Simulation summary

With DD-PBE0 on HSE06 geometries, we obtain for a phosphorus self-interstitial in ZB indium(III) phosphide (charge 0, spin 1/2, about Cs symmetry, nucleus: P with 4 In at 2.52 to 2.56 Å, 4.16 Å from the atom with the most spin, mean of 2 alike) (remark: the isotropic part lacks core polarization) an isotropic ³¹P hyperfine coupling constant of 27.2 MHz and a ³¹P anisotropic hyperfine coupling constant b (A∥ = a + 2b) of 3.87 MHz.